Relaxed structures from a DFT study of the aqueous cleavage of the B-O bond of BF2-OSi(OH)3 (a cluster model of borosilicate glass) by F⁻ with NH4⁺; 3 further explicit waters, its parts already together

They can include metastable forms and fragments. Learned potentials proposed many of the starting structures.

The reactants' complex (1 B, 3 F, 13 H, 1 N, 7 O and 1 Si atoms, singlet), relaxed in B3LYP-D4 in a continuum of water:
26
pbc="F F F"
O 0.041 1.229 -0.642
Si -1.195 0.287 -1.137
O -1.098 0.002 -2.726
O -2.653 0.915 -0.808
O -1.009 -1.181 -0.364
B -1.388 -1.84 0.727
F -2.237 -1.342 1.634
F -0.918 -3.068 0.977
F -0.005 1.557 1.85
N 1.785 -0.387 1.953
O -2.579 1.989 1.655
O 1.241 -1.234 -3.253
O 2.398 -0.179 -0.92
H 0.065 1.433 0.353
H -0.276 -0.478 -3.022
H -2.739 1.358 0.083
H 2.56 -0.194 2.595
H 1.361 -1.286 2.206
H 1.058 0.386 2.006
H 2.142 -0.438 0.979
H -1.604 1.881 1.831
H -2.74 2.944 1.68
H 1.765 -0.97 -2.461
H 1.168 -2.199 -3.198
H 1.66 0.476 -0.887
H 3.196 0.338 -1.11

The products' complex (1 B, 3 F, 13 H, 1 N, 7 O and 1 Si atoms, singlet), relaxed in B3LYP-D4 in a continuum of water:
26
pbc="F F F"
O -0.758 -0.022 1.439
Si -0.095 -1.429 1.959
O 1.468 -1.196 2.38
O -0.806 -1.952 3.336
O -0.309 -2.59 0.83
B 2.124 1.316 -0.232
F 2.852 0.495 0.694
F 1.782 0.509 -1.35
F 2.976 2.355 -0.648
N -2.137 0.024 -1.08
O 0.897 1.812 0.358
O 0.086 -1.674 -1.705
O -1.024 2.585 -1.495
H 0.773 -0.979 -1.653
H 2.016 -0.613 1.818
H -1.631 -2.454 3.273
H -1.95 -0.055 -0.064
H -3.126 -0.144 -1.289
H -1.847 0.983 -1.378
H -1.535 -0.673 -1.555
H 1.066 2.502 1.018
H 0.367 -2.276 -2.411
H -0.158 -2.335 -0.115
H -0.153 0.684 1.083
H -0.589 2.739 -2.348
H -0.29 2.389 -0.866

An intermediate (1 B, 3 F, 13 H, 1 N, 7 O and 1 Si atoms, singlet), relaxed in B3LYP-D4 in a continuum of water:
26
pbc="F F F"
O 3.553 0.794 -0.003
Si 1.916 0.73 0.017
O 1.434 1.912 -0.998
O 1.409 0.989 1.552
O 1.357 -0.701 -0.538
B 1.556 -2.029 -0.01
F 2.863 -2.18 0.524
F 1.35 -2.989 -1.021
F 0.631 -2.308 1.056
N -1.236 -0.409 -1.739
O -1.257 2.297 -0.774
O -1.96 -1.448 0.813
O -1.326 1.067 1.664
H 4.024 -0.017 0.243
H 0.48 2.17 -0.968
H 0.429 1.004 1.695
H -1.523 -0.741 -2.665
H -0.23 -0.598 -1.568
H -1.101 -1.898 0.951
H -1.395 0.612 -1.646
H -1.719 3.14 -0.898
H -1.422 2.016 0.159
H -1.765 -0.893 -0.989
H -2.633 -2.024 1.206
H -1.662 0.158 1.459
H -1.772 1.346 2.478

An intermediate (1 B, 3 F, 13 H, 1 N, 7 O and 1 Si atoms, singlet), relaxed in B3LYP-D4 in a continuum of water:
26
pbc="F F F"
O 2.142 -2.652 0.211
Si 1.207 -1.375 -0.205
O 2.17 -0.445 -1.117
O -0.143 -1.858 -1.042
O 0.634 -0.547 1.065
B -0.295 -0.911 2.13
F 0.228 -0.481 3.381
F -0.448 -2.331 2.192
F -1.305 1.928 -1.377
N 0.371 2.258 0.722
O -1.577 -0.258 1.868
O -2.16 -0.173 -0.607
O 0.963 1.384 -2.639
H 1.786 -3.282 0.857
H 1.736 0.24 -1.702
H -0.039 -2.376 -1.855
H 0.584 1.261 0.94
H -0.039 2.712 1.545
H -0.309 2.271 -0.077
H 1.231 2.75 0.46
H -2.26 -0.504 2.509
H -2.023 -0.18 0.416
H -1.509 -0.857 -0.928
H -1.802 0.782 -0.969
H 0.078 1.589 -2.244
H 0.778 1.056 -3.532

An intermediate (1 B, 3 F, 13 H, 1 N, 7 O and 1 Si atoms, singlet), relaxed in B3LYP-D4 in a continuum of water:
26
pbc="F F F"
O -2.849 1.323 1.434
Si -1.451 1.024 0.639
O -0.419 2.123 1.247
O -1.638 1.182 -0.996
O -0.872 -0.474 0.863
B -1.405 -1.775 0.518
F -0.93 -2.737 1.446
F -2.827 -1.779 0.556
F 1.288 -1.773 -1.507
N 1.965 -0.653 1.056
O 2.015 2.005 0.042
O 0.946 0.913 -2.195
O -0.964 -2.133 -0.849
H -3.585 0.705 1.307
H 0.487 2.179 0.849
H -2.075 1.98 -1.33
H 2.487 -1.006 1.864
H 1.135 -0.036 -2.047
H 2.245 0.323 0.83
H 2.129 -1.244 0.228
H 2.611 2.759 -0.078
H 0.942 -0.656 1.236
H 0.009 1.011 -1.922
H 1.738 1.707 -0.866
H 0.285 -1.954 -1.207
H -1.268 -3.014 -1.119
